{"formula": "VSnGa2O4", "sg": "P1, triclinic", "xc": "r²SCAN+U+rVV10", "mean atomic volume [Å3/atom]": 12.7}
{"formula": "BiAlMnSc2", "sg": "P2_1, monoclinic", "xc": "r²SCAN+rVV10", "mean atomic volume [Å3/atom]": 21.8}